Formula; Space group; Case; Method; Result
VWN2; Imm2; Ni substituting for V, 1 in 8; GGA-PBEsol; density of states within about 0.4 eV of the Fermi energy 0.415 states/eV per atom
iron sesquioxide; #167; substitutional Pb on the Fe site, sublattice concentration 1/16; GGA-PBEsol; "density of states within about 0.4 eV of the Fermi energy 0.750 states/eV per atom; spin polarization around the Fermi energy -52.50 %; M_tot per cell 25.99 μ_B; maximum site-projected spin moment 3.265 μ_B"
PtPdSi2; Cc; -; WC; density of states within about 0.4 eV of the Fermi energy 0.262 states/eV per atom
Zr2ScRu3P3; Amm2; -; WC; density of states within about 0.4 eV of the Fermi energy 0.529 states/eV per atom